Calculated properties

tetragonal Al2BiLaO6 (space group I4mm); PBEsol+D3(BJ) (remark: doubtful: it includes the strain energy of another functional's geometry); BiAlO3–LaAlO3 mixing energy (P4mm endmembers as reference): -2.745 meV per atom